First-principles data

Task: estimate the DD-r²SCANH result for Rb2TeCl4I2 [I4/m].
Answer: computed minimum direct band gap 3.741 eV

Q: What does LDA give for the palladium platinum nickel telluride PdPtNi$_2$Te$_8$ [C2/m, #12]?
A: The density of electronic states g(E) within roughly 0.4 eV on either side of the Fermi level is 0.520 states/eV per atom.